Calculated properties

At the r2SCAN meta-GGA level, V6ZnAl5 [Immm] shows a principal EFG component Vzz at the Zn site of -4.75 ×10²¹ V/m², an asymmetry parameter of the electric field gradient at Zn of 0.86, a size of the Zn NMR quadrupolar coupling CQ of 14.0 MHz and a Zn NQR frequency ν_NQR (highest line) of 3.79 MHz.
According to r²SCAN+U, Li2CoGeO4 [Pc] has a principal EFG component Vzz at the Co site of -1.53 ×10²¹ V/m², an asymmetry parameter of the electric field gradient at Co of 0.18, a size of the Co NMR quadrupolar coupling CQ of 15.5 MHz, a Co NQR frequency ν_NQR (highest line) of 3.31 MHz, a principal EFG component Vzz at the Ge site of -0.76 ×10²¹ V/m² and an asymmetry parameter of the electric field gradient at Ge of 1.